Computed values

Compound  Space group  Case  Theory  Remark  Result  experimental value
Ni2TaTe3  -  ultrathin sheet  HSE06  -  electron work function 4.8 eV  -
hexagonal Co3Ti2Ge  P63/mmc  (10-10) face, 12.5 Å thick  HSE06  -  electron work function 4.1 eV  -
cubic mercury difluoride (HgF2)  Fm-3m  (110) face, 21.5 Å thick  vdW-DF  -  γ_surf 0.6 J/m²  -
cubic GaCuY2  Fm-3m  (110) face, 4.9 Å thick  HSE06  doubtful: it includes the strain energy of another functional's geometry  γ_surf 1.2 J/m²  -
trigonal Al3Pt2Y  P-3m1  Sn at the Al position (SnAl), sublattice concentration 1/27  r2SCAN  -  unit-cell parameter a 5.402 Å; unit-cell parameter c 4.187 Å; avg. dopant–NN distance (8 neighbors) 2.764 Å; volumetric strain based on volume per atom 0.863 %  -
2H-CuScO2  -  Mn at the Cu position (MnCu), sublattice concentration 1/8  HSE06  -  calculated largest spacing between adjacent energy levels near the Fermi level 1.376 eV; calculated HOMO-LUMO gap 1.047 eV; total spin moment per cell 4 μ_B; highest spin moment of any atom 3.665 μ_B  undoped CuScO2 (phase not stated): band gap = 3.5 eV
tetragonal Cu2Ca3O4Br2  I4/mmm  -  HISS  -  mean density of states in a window of roughly ±0.4 eV centred on EF 0.109 states/eV per atom  -
trigonal CdRbSbBr6  P312  -  PET-OMat-S (machine-learned potential)  -  average volume per atom 40 Å³ per atom  -
rhombohedral Ni9Co3Fe4  R-3m  Mo at the Fe position (MoFe) (next to 3 Co and 9 Ni), with 25% molybdenum  PBEsol+DMFT  -  largest long-lived d-shell local moment in the paramagnetic state 2.616 μ_B; maximum instantaneous local moment of a d shell 2.813 μ_B  -
cubic RhPSe  P213  (110) face, 8.2 Å thick  WC  doubtful: it includes the strain energy of another functional's geometry  γ_surf 1.9 J/m²  -
hexagonal lead monosulfide (PbS)  P63/mmc  (11-20) face, 8.1 Å thick  MACE-MPA-0 (machine-learned potential)  -  γ_surf 0.3 J/m²  -
BaAuGa  P213  neutral Ba vacancy, 24-atom cell  HSEsol  -  mean density of states in a window of roughly ±0.4 eV centred on EF 0.418 states/eV per atom  -